DFT results

Formula	Symmetry	System	Method	E_f [eV]
PtNi6AgAl8	Cmmm	neutral Ni vacancy (site 3 of 3), 32-atom cell, from the pure elements	DFT (PBEsol)	1.22